Calculated properties

r2SCAN meta-GGA run on tetragonal PdCr2Te4 in I41/amd, neutral Cr vacancy, 28 atoms/cell finished: mean outward shift of the defect site's first shell of neighbours = 0.020 Å, largest shift of a host atom = 0.094 Å
r2SCAN+rVV10 run on cubic Zn2TiO4 in Fd-3m, neutral Zn vacancy, 28 atoms/cell finished: net spin moment of the cell = 1.999 μB, largest spin moment on one atom = 0.142 μB
HSE06 hybrid DFT run on tetragonal Mg2Ga5 in I4/mmm, Cu dopant on a Mg site, site fraction 1/12 finished: density of states within about 0.4 eV of the Fermi level = 0.223 states/eV per atom
DFT (PBEsol) run on BaMgIn3, (100) thin film, with a thickness of about 7 Å finished: calculated band gap = 0.00 eV
optB88-vdW run on cubic HfNbMnCo in F-43m (remark: doubtful: it includes the strain energy of another functional's geometry) finished: formation energy = -0.22 eV/atom
optB88-vdW run on La2CuGa4Al3 in C222 finished: density of states within about 0.4 eV of the Fermi level = 0.297 states/eV per atom
DFT-LDA run on tetragonal CaPd2Ag4 in I4/mmm, neutral Pd vacancy, 28 atoms/cell finished: density of states within about 0.4 eV of the Fermi level = 0.339 states/eV per atom
r2SCAN meta-GGA run on tetragonal Ba4LaO5 in I4 finished: volume = 20.3 Å³/atom